Calculated properties

DFT (PBEsol) run on Ti6C5N (P-3m1) finished: density of states within about 0.4 eV of the Fermi level = 0.207 states/eV per atom
DFT (PBE) run on cesium trichlorotitanate(III) (CsTiCl₃) (No. 194), -1.5% biaxial strain parallel to (0001), zero out-of-plane strain finished: density of states within about 0.2 eV of the Fermi level = 0.516 states/eV per atom, spin polarisation near the Fermi level = 87.27 %, energy relative to the unstrained cell = 1.895 meV/atom, mean in-plane stress, positive in tension = -0.525 GPa
DFT (PBEsol) run on ordered AlAs₀.₅Sb₀.₅ (No. 25) finished: volume = 25.9 Å³/atom
LAK run on Nb2AsP (Imm2), -2.25% biaxial strain in the (001) plane finished: density of states within about 0.2 eV of the Fermi level = 0.146 states/eV per atom
DFT (PBE) run on Al₃As₂Sb (No. 119), +1% (001) biaxial strain finished: volume = 25.9 Å³/atom
PET-OMAD-S (machine-learned potential) run on ordered Ga₀.₅Sc₀.₅N (No. 156) finished: volume = 10.3 Å³/atom
DFT (r2SCAN) run on Ca3Cd8 (Im-3m) (remark: doubtful) finished: density of states within about 0.4 eV of the Fermi level = 0.416 states/eV per atom
DFT (PBEsol) run on Ti9Nb (P-6m2), at 5 GPa finished: volume = 16.1 Å³/atom
rev-vdW-DF2 run on Ta₄GeAlC₂ (No. 187), fixed Zr₄GeAlC₂ cell finished: density of states within about 0.2 eV of the Fermi level = 0.460 states/eV per atom
DFT (PBEsol) run on Zn₄HfSiO₈ (No. 82) (remark: without LO-TO splitting) finished: highest zone-center phonon frequency = 842 cm-1
PET-OMat-S (machine-learned potential) run on magnesium germanium nitride (MgGeN₂) (No. 187) finished: elastic constant C44 = 133.2 GPa
DFT (PBEsol) run on ordered Ge₀.₁₂₅Si₀.₈₇₅ (No. 215), -1.5% (001) biaxial strain finished: density = 2.801 g/cm³, mean distance to the nearest neighbour = 2.345 Å, shortest distance from Ge to its first shell of neighbours = 2.373 Å, longest distance from Ge to its first shell of neighbours = 2.373 Å, strain normal to the (001) plane = 1.185 %
DFT (PBEsol) run on ordered In₀.₆Ga₀.₄P₀.₆As₀.₄ (No. 44) finished: calculated smallest direct gap = 0.174 eV
DFT (PBE) run on α-trisilicon tetranitride (No. 159), -3% biaxial strain parallel to (0001), zero out-of-plane strain finished: hole mass (harmonic mean over directions) = 1.541 m_e
DFT (r2SCAN) run on stannite CZGeSe finished: formation energy = -0.44 eV/atom
DFT (PBE) run on Cr₂MnAs (No. 82) finished: volume = 12.9 Å³/atom